DFT (LDA) gives manganese-doped Hf₀.₅Zr₀.₅O₂ in the polar Pca2_1 phase, Mn on 3.12% of cation sites with compensating V_O on 1.56% of O sites (stress-free, one quasi-random Zr16Hf15MnO63 cell, uniform polarization reversal through the tetragonal structure) (remark: not checked against measurements) a polarization reversal barrier of 44.8 meV per formula unit, an energy difference between the reversed and initial states at fixed dopant positions of 10.8 meV per formula unit and a ½ΔP on switching, c-axis component of 52.4 μC/cm2. DFT (PBEsol) gives yttrium-doped ZrO₂ in the polar Pca2_1 phase, Y on 6.25% of cation sites with compensating V_O on 1.56% of O sites ((111) film at -3% biaxial strain, one quasi-random Zr30Y2O63 cell, uniform polarization reversal through the tetragonal structure) (remark: not checked against measurements) a polarization reversal barrier of 17.4 meV per formula unit, an energy difference between the reversed and initial states at fixed dopant positions of 13.3 meV per formula unit and a ½ΔP on switching, c-axis component of 49.9 μC/cm2. r2SCAN+rVV10 predicts that polar Pca2₁ orthorhombic Hf₀.₅Zr₀.₅O₂ ((111) film at -3% biaxial strain, one quasi-random Hf16Zr16O64 cell, uniform polarization reversal with oxygen crossing the cation planes, through Pbcm) (remark: not checked against measurements) has a polarization reversal barrier of 114.7 meV per formula unit, a ½ΔP on switching, c-axis component of 64.4 μC/cm2 and an out-of-plane Ps of 38.9 μC/cm2. DFT (PBEsol) predicts that iron-doped HfO₂ in the polar Pca2_1 phase, Fe on 12.5% of cation sites with compensating V_O on 3.12% of O sites (stress-free, one quasi-random Hf28Fe4O62 cell, uniform polarization reversal with oxygen crossing the cation planes, through Pbcm) (remark: not checked against measurements; includes an atom's hop to another site) has a polarization reversal barrier of 134.3 meV per formula unit, an energy difference between the reversed and initial states at fixed dopant positions of 17.9 meV per formula unit and a ½ΔP on switching, c-axis component of 72.3 μC/cm2. DFT (PBEsol) predicts that Pca21-phase Hf₀.₅Zr₀.₅O₂ with germanium on 6.25% of its cation sites and charge-uncompensated vacancies on 3.12% of its O sites (stress-free, one quasi-random Hf15Zr15Ge2O62 cell, uniform polarization reversal with oxygen crossing the cation planes, through Pbcm) (remark: not checked against measurements) has a polarization reversal barrier of 140.8 meV per formula unit, an energy difference between the reversed and initial states at fixed dopant positions of 2.4 meV per formula unit and a ½ΔP on switching, c-axis component of 70.6 μC/cm2. DFT (LDA) gives polar orthorhombic (Pca21) HfO2 with Si on 6.25% of the cation sites ((001) film at -1% biaxial strain, one quasi-random Hf30Si2O64 cell, lowest unconstrained path found for polarization reversal in 32 formula units) (remark: not checked against measurements; the path passes a structure below both polar states) a polarization reversal barrier of 14.7 meV per formula unit. DFT (LDA) gives wurtzite-structure AlN containing 4.17 at.% beryllium and 4.17 at.% hafnium relative to total cations (stress-free, one quasi-random Al44Be2Hf2N48 cell, uniform polarization reversal through the layered hexagonal structure) (remark: not checked against measurements) a polarization reversal barrier of 168.1 meV per formula unit, an energy difference between the reversed and initial states at fixed dopant positions of -0.5 meV per formula unit and a ½ΔP on switching, c-axis component of 133.4 μC/cm2. DFT (PBEsol) predicts that polar Pca2₁ orthorhombic HfO₂ ((001) film at 0% biaxial strain, lowest unconstrained path found for polarization reversal in 32 formula units) (remark: not checked against measurements) has a polarization reversal barrier of 34.8 meV per formula unit. DFT (PBEsol) gives Ce-alloyed polar Pca2₁ HfO₂ with Ce on 3.12% of cation sites (stress-free, one quasi-random Hf31CeO64 cell, uniform polarization reversal through the tetragonal structure) (remark: not checked against measurements) a polarization reversal barrier of 72.0 meV per formula unit, an energy difference between the reversed and initial states at fixed dopant positions of -0.1 meV per formula unit and a ½ΔP on switching, c-axis component of 53.1 μC/cm2. r2SCAN+rVV10 predicts that polar orthorhombic (Pca21) ZrO2 with Gd on 6.25% of the cation sites and compensating vacancies on 1.56% of the O sites ((111) film at 0% biaxial strain, one quasi-random Zr30Gd2O63 cell, uniform polarization reversal through the tetragonal structure) (remark: not checked against measurements) has a polarization reversal barrier of 28.5 meV per formula unit, an energy difference between the reversed and initial states at fixed dopant positions of 15.8 meV per formula unit, a ½ΔP on switching, c-axis component of 47.6 μC/cm2 and an out-of-plane Ps of 27.7 μC/cm2. HSE06 on r2SCAN+rVV10 geometries predicts that scandium-doped Hf₀.₅Zr₀.₅O₂ in the polar Pca2_1 phase, Sc on 6.25% of cation sites with compensating V_O on 1.56% of O sites ((111) film at +1% biaxial strain, one quasi-random Hf15Zr15Sc2O63 cell, uniform polarization reversal with oxygen crossing the cation planes, through Pbcm) (remark: not checked against measurements) has a polarization reversal barrier of 181.8 meV per formula unit. r2SCAN+rVV10 gives polar orthorhombic (Pca21) HfO2 with Ca on 3.12% of the cation sites and compensating vacancies on 1.56% of the O sites ((111) film at +1% biaxial strain, one quasi-random Hf31CaO63 cell, uniform polarization reversal with the polar and spacer layers swapping roles) (remark: not checked against measurements; another path to the same state is lower) a polarization reversal barrier of 83.9 meV per formula unit. HSE06 on r2SCAN+rVV10 geometries predicts that wurtzite AlN with Gd on 33.3% of the cation sites ((0001) film at +1% biaxial strain, one quasi-random Al32Gd16N48 cell, lowest unconstrained path found for polarization reversal in 48 formula units) (remark: not checked against measurements) has a polarization reversal barrier of 19.8 meV per formula unit. r2SCAN+rVV10 predicts that polar orthorhombic (Pca21) HfO2 with Y on 6.25% of the cation sites, Ce on 3.12% of the cation sites and compensating vacancies on 1.56% of the O sites (stress-free, one quasi-random Hf29Y2CeO63 cell, uniform polarization reversal through the tetragonal structure) (remark: not checked against measurements) has a polarization reversal barrier of 66.3 meV per formula unit, an energy difference between the reversed and initial states at fixed dopant positions of 28.6 meV per formula unit and a ½ΔP on switching, c-axis component of 47.5 μC/cm2. DFT (r2SCAN) predicts that erbium-doped Hf₀.₅Zr₀.₅O₂ in the polar Pca2_1 phase, Er on 6.25% of cation sites with compensating V_O on 1.56% of O sites (stress-free, one quasi-random Hf15Zr15Er2O63 cell, uniform polarization reversal with the polar and spacer layers swapping roles) (remark: not checked against measurements) has a polarization reversal barrier of 48.4 meV per formula unit, an energy difference between the reversed and initial states at fixed dopant positions of 15.0 meV per formula unit and a ½ΔP on switching, c-axis component of 46.9 μC/cm2. DFT (PBEsol) predicts that Ti-alloyed polar Pca2₁ Hf₀.₅Zr₀.₅O₂ with Ti on 6.25% of cation sites ((001) film at -1% biaxial strain, one quasi-random Hf15Zr15Ti2O64 cell, lowest unconstrained path found for polarization reversal in 32 formula units) (remark: not checked against measurements; the path passes a structure below both polar states) has a polarization reversal barrier of 30.3 meV per formula unit. r2SCAN+rVV10 gives wurtzite GaN alloyed with La at 16.7% of the cation sites ((0001) film at +2% biaxial strain, one quasi-random Ga40La8N48 cell, uniform polarization reversal through the layered hexagonal structure) (remark: not checked against measurements) a polarization reversal barrier of 392.7 meV per formula unit, an energy difference between the reversed and initial states at fixed dopant positions of 7.3 meV per formula unit and a ½ΔP on switching, c-axis component of 112.5 μC/cm2. r2SCAN+rVV10 predicts that wurtzite GaN alloyed with Gd at 8.33% of the cation sites ((0001) film at -1% biaxial strain, one quasi-random Ga44Gd4N48 cell, uniform polarization reversal through the layered hexagonal structure) (remark: not checked against measurements) has a polarization reversal barrier of 558.7 meV per formula unit and an energy difference between the reversed and initial states at fixed dopant positions of 0.5 meV per formula unit. HSE06 on r2SCAN+rVV10 geometries gives wurtzite AlN alloyed with Sc at 45.8% of the cation sites (stress-free, one quasi-random Al26Sc22N48 cell, lowest unconstrained path found for polarization reversal in 48 formula units) (remark: not checked against measurements; the saddle is unconfirmed) a polarization reversal barrier of 20.4 meV per formula unit. HSE06 on r2SCAN+rVV10 geometries gives Al- and Nb-codoped o-HfO₂ (Pca2₁), Al at 12.5% and Nb at 12.5% of the cation sublattice (stress-free, one quasi-random Hf24Al4Nb4O64 cell, lowest unconstrained path found for polarization reversal in 32 formula units) (remark: not checked against measurements; the path passes a structure below both polar states; the saddle is unconfirmed) a polarization reversal barrier of 5.5 meV per formula unit. DFT (LDA) predicts that wurtzite-structure AlN containing 33.3 at.% zinc and 16.7 at.% vanadium relative to total cations (stress-free, one quasi-random Al24Zn16V8N48 cell, lowest unconstrained path found for polarization reversal in 48 formula units) (remark: not checked against measurements) has a polarization reversal barrier of 49.1 meV per formula unit. HSE06 on r2SCAN+rVV10 geometries gives polar Pca2₁ orthorhombic ZrO₂ ((001) film at -3% biaxial strain, uniform polarization reversal with oxygen crossing the cation planes, through Pbcm) (remark: not checked against measurements) a polarization reversal barrier of 139.8 meV per formula unit. HSE06 on r2SCAN+rVV10 geometries gives polar orthorhombic (Pca21) Hf0.5Zr0.5O2 with Ca on 3.12% of the cation sites, compensating vacancies on 1.56% of the O sites and uncompensated vacancies on 1.56% of the O sites (stress-free, one quasi-random Zr16Hf15CaO62 cell, lowest unconstrained path found for polarization reversal in 32 formula units) (remark: not checked against measurements; the saddle is unconfirmed; a path that begins at a vacancy wasn't tried) a polarization reversal barrier of 40.2 meV per formula unit. DFT (LDA) gives Ti-alloyed polar Pca2₁ HfO₂ with Ti on 9.38% of cation sites (stress-free, one quasi-random Hf29Ti3O64 cell, uniform polarization reversal with the polar and spacer layers swapping roles) (remark: not checked against measurements) a polarization reversal barrier of 102.4 meV per formula unit, an energy difference between the reversed and initial states at fixed dopant positions of 0.1 meV per formula unit and a ½ΔP on switching, c-axis component of 57.2 μC/cm2. DFT (LDA) gives polar orthorhombic (Pca21) ZrO2 with Ca on 3.12% of the cation sites and compensating vacancies on 1.56% of the O sites ((001) film at -3% biaxial strain, one quasi-random Zr31CaO63 cell, uniform polarization reversal through the tetragonal structure) (remark: not checked against measurements) a polarization reversal barrier of 27.7 meV per formula unit, an energy difference between the reversed and initial states at fixed dopant positions of 19.0 meV per formula unit and a ½ΔP on switching, c-axis component of 57.6 μC/cm2. DFT (PBEsol) predicts that polar orthorhombic (Pca2_1) HfO₂, Gd on 6.25% of cation sites, Si on 3.12% of cation sites, compensating O vacancies on 1.56% of O sites (stress-free, one quasi-random Hf29Gd2SiO63 cell, uniform polarization reversal with oxygen crossing the cation planes, through Pbcm) (remark: not checked against measurements) has a polarization reversal barrier of 144.3 meV per formula unit, an energy difference between the reversed and initial states at fixed dopant positions of 10.9 meV per formula unit and a ½ΔP on switching, c-axis component of 70.3 μC/cm2. r2SCAN+rVV10 predicts that Si-alloyed polar Pca2₁ Hf₀.₅Zr₀.₅O₂ with Si on 6.25% of cation sites ((001) film at -3% biaxial strain, one quasi-random Hf15Zr15Si2O64 cell, uniform polarization reversal with the polar and spacer layers swapping roles) (remark: not checked against measurements) has a polarization reversal barrier of 70.3 meV per formula unit, an energy difference between the reversed and initial states at fixed dopant positions of 3.0 meV per formula unit and a ½ΔP on switching, c-axis component of 56.4 μC/cm2. HSE06 on r2SCAN+rVV10 geometries predicts that lanthanum-doped Hf₀.₅Zr₀.₅O₂ in the polar Pca2_1 phase, La on 6.25% of cation sites with compensating V_O on 1.56% of O sites ((111) film at -1% biaxial strain, one quasi-random Hf15Zr15La2O63 cell, uniform polarization reversal with oxygen crossing the cation planes, through Pbcm) (remark: not checked against measurements) has a polarization reversal barrier of 158.9 meV per formula unit. DFT (LDA) gives wurtzite-type AlN with charge-balanced vacancy concentrations of 2.08% on the cation sublattice and 2.08% on the N sublattice (stress-free, Al47N47 cell, lowest unconstrained path found for polarization reversal in 48 formula units) (remark: not checked against measurements) a polarization reversal barrier of 77.0 meV per formula unit. DFT (PBEsol) predicts that wurtzite Ga₀.₇₅Sc₀.₂₅N alloyed with Lu at 16.7% of the cation sites (stress-free, one quasi-random Ga28Sc12Lu8N48 cell, uniform polarization reversal through the layered hexagonal structure) (remark: not checked against measurements) has a polarization reversal barrier of 135.8 meV per formula unit, an energy difference between the reversed and initial states at fixed dopant positions of -1.3 meV per formula unit and a ½ΔP on switching, c-axis component of 106.6 μC/cm2. DFT (r2SCAN) predicts that calcium-doped Hf₀.₅Zr₀.₅O₂ in the polar Pca2_1 phase, Ca on 3.12% of cation sites with compensating V_O on 1.56% of O sites ((111) film at +2% biaxial strain, one quasi-random Zr16Hf15CaO63 cell, uniform polarization reversal with oxygen crossing the cation planes, through Pbcm) (remark: not checked against measurements) has a polarization reversal barrier of 166.5 meV per formula unit, an energy difference between the reversed and initial states at fixed dopant positions of -1.5 meV per formula unit and a ½ΔP on switching, c-axis component of 71.1 μC/cm2. DFT (r2SCAN) predicts that wurtzite AlN alloyed with In at 33.3% of the cation sites ((0001) film at +2% biaxial strain, one quasi-random Al32In16N48 cell, lowest unconstrained path found for polarization reversal in 48 formula units) (remark: not checked against measurements) has a polarization reversal barrier of 83.3 meV per formula unit.